Zr4NiCu in I422, neutral Zr-on-Ni antisite, 24-atom cell by hybrid DFT (HSE06) => D(E) averaged from about 0.4 eV below to about 0.4 eV above EF 0.927 states/eV per atom
Mn5Si3-type Zr5Si3, substitutional Sn impurity at the Si site, on 1 of 12 sublattice sites by DFT (PBEsol) => D(E) averaged from about 0.4 eV below to about 0.4 eV above EF 0.535 states/eV per atom
Ti2CrRh in P4/mmm, neutral Ti vacancy, 32-atom cell by DFT (PBEsol) => D(E) averaged from about 0.4 eV below to about 0.4 eV above EF 0.926 states/eV per atom, degree of spin polarisation around EF -12.52 %, net magnetic moment of the simulation cell (spin only) 5.389 μB, highest spin moment of any atom 1.127 μB
BaCaMg in I4mm, Ag substituting for Mg, 1 in 9 by r²SCAN+SOC => D(E) averaged from about 0.4 eV below to about 0.4 eV above EF 1.015 states/eV per atom
delta′-dititanium nitride, substitutional Cd impurity at the Ti site, on 1 of 20 sublattice sites by hybrid DFT (HSE06) => D(E) averaged from about 0.4 eV below to about 0.4 eV above EF 0.330 states/eV per atom
rhombohedral LaBiRu2O6 in R3, No. 146 by optB86b-vdW => D(E) averaged from about 0.4 eV below to about 0.4 eV above EF 0.749 states/eV per atom
monoclinic CoAl7 in P2/m, No. 10 by revTPSS => D(E) averaged from about 0.4 eV below to about 0.4 eV above EF 0.458 states/eV per atom
Pt4S3Se3Te2 in P1, Sb substituting for Te (site 1 of 2), 1 in 4 by MS-B86bl => D(E) averaged from about 0.4 eV below to about 0.4 eV above EF 0.310 states/eV per atom
cubic Ti3SnH in Pm-3m, No. 221 by hybrid DFT (HSE06) => D(E) averaged from about 0.4 eV below to about 0.4 eV above EF 0.682 states/eV per atom
tetragonal MoRhPt in I4mm, No. 107, neutral Pt vacancy, periodic cell with 27 atoms by DFT (PBEsol) => D(E) averaged from about 0.4 eV below to about 0.4 eV above EF 0.814 states/eV per atom
cubic MgPtCu4 in F-43m, No. 216 by TM => D(E) averaged from about 0.4 eV below to about 0.4 eV above EF 0.360 states/eV per atom
D024 TiPt3 in P63/mmc, Ca substituting for Pt (site 2 of 2), 1 in 24 by hybrid DFT (HSE06) => D(E) averaged from about 0.4 eV below to about 0.4 eV above EF 0.304 states/eV per atom
tetragonal HfW3N2 in P4mm, No. 99, substitutional Bi impurity at the W site (site 3 of 3), x_Bi = 16.7% by r²SCAN+SOC => D(E) averaged from about 0.4 eV below to about 0.4 eV above EF 0.367 states/eV per atom
Nb2W5C7 in P-6m2, B substituting for C (site 2 of 4), 14.3% B by hybrid DFT (HSE06) => D(E) averaged from about 0.4 eV below to about 0.4 eV above EF 0.316 states/eV per atom
trigonal Ti9VSi6 in P312, No. 149, neutral Ti vacancy (site 3 of 4), periodic cell with 32 atoms by DFT (r2SCAN) => D(E) averaged from about 0.4 eV below to about 0.4 eV above EF 0.657 states/eV per atom
In6GaBi in P4/mmm, Cd substituting for In (next to 4 Ga and 8 In), 1 in 24 by DFT (PBEsol) => D(E) averaged from about 0.4 eV below to about 0.4 eV above EF 0.427 states/eV per atom